DFT results

When the reaction CHCHCHC* + O* → CCHCHC* + OH* on Ru(10-11) is calculated with rev-vdW-DF2, the C-H bond length in the transition state (breaking bond) is 1.48 Å, the H-O bond length in the transition state (forming bond) is 1.29 Å, the absolute value of the transition-state imaginary frequency, frozen slab is 1661 cm^-1, the net Bader charge of the adsorbate at the transition state is -1.68 e and the ΔZPE‡ (forward) is -0.13 eV.

We ran rev-vdW-DF2 on the decomposition step of surface-bound cyclic CH(O)CH2CH2CHCHCH2CH2CH to cyclic CCH(O)CH2CH2CHCHCH2CH2 plus adsorbed H on Ir(111) and found that its C-H bond length in the transition state (breaking bond) is 1.59 Å, its absolute value of the transition-state imaginary frequency, frozen slab is 752 cm^-1, its net Bader charge of the adsorbate at the transition state is -0.57 e and its ΔZPE‡ (forward) is -0.11 eV.

We ran rev-vdW-DF2 on the reaction CH3C(O)CHCHCHCH* + O* → CH2C(O)CHCHCHCH* + OH* on Rh(111) (remark: the barrier may be too low, as DFT didn't follow the whole path) and found that its C-H bond length in the transition state (breaking bond) is 1.59 Å, its H-O bond length in the transition state (forming bond) is 1.10 Å, its absolute value of the transition-state imaginary frequency, frozen slab is 319 cm^-1, its net Bader charge of the adsorbate at the transition state is -1.20 e and its ΔZPE‡ (forward) is -0.13 eV.

We ran rev-vdW-DF2 on the reaction Mo(acac)3* → Mo(CH3C(O)CC(CH3)O)(acac)2* + H* on Mo(110) (acac: acetylacetonate) and found that its C-H bond length in the transition state (breaking bond) is 1.50 Å, its absolute value of the transition-state imaginary frequency, frozen slab is 1002 cm^-1, its net Bader charge of the adsorbate at the transition state is -2.86 e and its ΔZPE‡ (forward) is -0.12 eV.